DFT results

The reaction [C2H3O2]* + HfCp(OMe)3 → OMe* + [C2H3O2]Hf(C5H5)(OMe)2* (HfCp(OMe)3 = (cyclopentadienyl)trimethoxohafnium) at a full inhibitor layer of acetic acid (bound by AcOH → C2H3O2* + ½ H2; 6.7 per nm²), less one molecule per cell, on clean (111) facet of Cu (1.48 nm² cell) was studied in r2SCAN+rVV10, where its qB(reacting Cu, TS) from Bader charge analysis equals 0.23 e and its qB(reacting Hf, TS) from Bader charge analysis equals 2.59 e.